Calculated properties

Compound; System; Method; Remark; Result
bilayer of a-Al₂O₃ on top of a-In₃GaZn₂O₈; "Al atom (bonded to 5 O at 1.79 to 1.94 Å; 2.3 Å from the defect's centre; 5.5 Å into the amorphous Al2O3 from the other interface) at an O vacancy (charge 0; 4.2 Å into the amorphous Al2O3 from the interface) in a stack"; PBEsol ΔSCF on HSE06 geometries; "atoms' shifts narrowly missed their lab check; one small model of the interface; the frozen core made Al's shifts 12% off in test molecules"; "Al 2p BE shift (reference: mean peak position inside the amorphous Al₂O₃, defect absent) -0.02 eV; initial-state component of the Al 2p binding-energy shift, referenced to the average peak position inside the pristine a-Al₂O₃ 0.14 eV; screening contribution to the Al 2p binding-energy shift with respect to the average inside the a-Al₂O₃ without the defect -0.16 eV"
Al2O3 on GaN(0001); "Al atom (bonded to 4 O at 1.76 to 1.86 Å; 2.1 Å from the defect's centre; 2.2 Å into the amorphous Al2O3 from the interface at the Ga face (0001) of GaN) at an O vacancy with added 2 H (charge +2; 0.9 Å into the amorphous Al2O3 from the interface at the Ga face (0001) of GaN) in a stack"; r2SCAN ΔSCF on HSE06 geometries; "atoms' shifts narrowly missed their lab check; one small model of the interface; the glass has partly ordered; the frozen core made Al's shifts 12% off in test molecules"; XPS binding-energy shift of Al 2p from the same atom's defect-free value 1.50 eV
rhombohedral perovskite AlLaO₃; Si–vacancy complex (Si_Al–V_O), charge +1, atom: Al with 5 O at 1.84 to 1.88 Å, 2.0 Å from the defect; PBEsol ΔSCF on r2SCAN geometries; such values missed their lab check, which had only other elements; Al 2p core-level shift relative to the perfect crystal -0.11 eV
α-Al₂O₃; Y–vacancy complex (Y_Al–V_Al), charge -3, atom: Al with 6 O at 1.79 to 2.00 Å, 2.5 Å from the defect; HSE06 ΔSCF on r2SCAN geometries; such values missed their lab check, which had only other elements; Al 2p core-level shift relative to the perfect crystal -1.63 eV
bilayer of a-Al₂O₃ on top of a-SiO₂; "Al atom (bonded to 5 O at 1.74 to 1.90 Å; 2.5 Å from the defect's centre; 4.8 Å into the amorphous Al2O3 from the interface) at an O vacancy (charge +2; 3.7 Å into the amorphous Al2O3 from the interface) in a stack"; HSE06 ΔSCF; "atoms' shifts narrowly missed their lab check; one small model of the interface; includes a wider rearrangement of the stack; the frozen core made Al's shifts 12% off in test molecules"; Al 2p BE shift (reference: mean peak position inside the amorphous Al₂O₃, defect absent) 0.95 eV
c-In₂O₃; Al–W complex (Al_In–W_In), charge +3, on the In site with 6 O at 2.13 to 2.23 Å, atom: Al with 5 O at 1.82 to 2.00 Å, part of the defect; HSE06 ΔSCF on r2SCAN geometries; such values missed their lab check, which had only other elements; Al 2p core-level binding energy shift relative to substitutional Al on the In site in charge state 0 1.00 eV
AlN; Ge–S complex (Ge_Al–S_N), charge 0, atom: Al with 3 N at 1.85 to 1.86 Å and 1 S at 2.25 Å, 2.2 Å from the defect; PBEsol ΔSCF on r2SCAN geometries; such values missed their lab check, which had only other elements; Al 2p core-level shift relative to the perfect crystal 0.23 eV